Simulation summary

compound; symmetry; theory; remark; onset of direct absorption at 1 per μm [eV]; computed onset above band gap [eV]; onset of direct absorption at 10 per μm [eV]; direct absorption at 589 nm [per μm]; efficiency of an ideal solar cell 0.5 μm thick by direct absorption [%]
C4H6ClLiN2; #29; r²SCAN+rVV10 shifted to the HSE06 gap; -; 6.25; 0.10; 6.65; 0.00; 0.0
Ag2Zn3F8; #12; r²SCAN shifted to the HSE06 gap; -; 4.48; 0.88; 6.51; 0.00; 0.1
C3H7NNiO7; #19; r²SCAN+U+rVV10 shifted to the HSE06 gap; -; 5.89; 0.05; 6.84; 0.00; 0.0
BaScO(AsO4); C2/c; r²SCAN shifted to the HSE06 gap; -; 5.15; 0.36; 6.34; 0.00; 0.0
Na2PdCl6; P21/c; r²SCAN shifted to the HSE06 gap; -; 2.84; 0.12; 2.96; 0.00; 6.4
alpha-zinc metaphosphate; #15; r²SCAN shifted to the HSE06 gap; -; 7.41; 0.33; 8.71; 0.00; 0.0
RbSn3Cl7; #12; r²SCAN+rVV10 shifted to the HSE06 gap; -; 3.41; 0.29; 3.54; 0.00; 1.5
AgBi(CO3)2; #15; r²SCAN shifted to the HSE06 gap with spin–orbit coupling; -; 4.05; 0.17; 4.19; 0.00; 0.0
Tl2PbI2Cl2; #139; r²SCAN+rVV10 shifted to the HSE06 gap; -; 2.99; 0.01; 3.58; 0.00; 4.7
In2BP3O12; #176; r²SCAN shifted to the HSE06 gap; -; 6.75; 0.69; 7.38; 0.00; 0.0
MgAl2SiN4; I-42m; r²SCAN shifted to the HSE06 gap; -; 5.37; 0.89; 5.86; 0.00; 0.0
Rb3Bi(AsO4)2; #164; r²SCAN shifted to the HSE06 gap; -; 5.12; 1.08; 5.26; 0.00; 0.0
Na3Gd2(BO3)3; #38; r²SCAN shifted to the HSE06 gap; -; 5.82; 0.28; 6.66; 0.00; 0.0
SrMnSi2O6; #15; r²SCAN+U shifted to the HSE06 gap; -; 5.85; 1.08; 7.48; 0.00; 0.0
C17H17ClN2O; #2; r²SCAN+rVV10 shifted to the HSE06 gap; -; 3.72; 0.06; 3.75; 0.00; 0.5
RaSr2Y6O12; #174; r²SCAN shifted to the HSE06 gap; -; 5.04; 0.55; 6.31; 0.00; 0.0
BaCo(SeO3)2; Pnma; r²SCAN+U shifted to the HSE06 gap; -; 4.64; 0.20; 5.51; 0.00; 0.0
Rb3DyHo2S6; #12; r²SCAN+rVV10 shifted to the HSE06 gap; 4f levels left out; 3.90; 0.70; 3.96; 0.00; 0.1
bismuth metasilicate (Bi2SiO5); #62; r²SCAN shifted to the HSE06 gap with spin–orbit coupling; -; 4.00; 0.55; 4.20; 0.00; 0.0
dicalcium uranate (Ca2UO5); #14; r²SCAN shifted to the HSE06 gap with spin–orbit coupling; -; 3.89; 0.11; 5.06; 0.00; 0.1
Ba2AtBrF2; #99; r²SCAN+rVV10 shifted to the HSE06 gap; -; 5.18; 0.13; 5.87; 0.00; 0.0
Cs3Al2F9; #194; r²SCAN shifted to the HSE06 gap; -; 9.54; 0.32; 10.45; 0.00; 0.0
PmYNb2O8; I-4; r²SCAN shifted to the HSE06 gap; 4f levels left out; 5.68; 0.15; 5.84; 0.00; 0.0
TlEuMo2O8; #126; r²SCAN shifted to the HSE06 gap; -; 2.94; 0.19; 3.26; 0.00; 4.8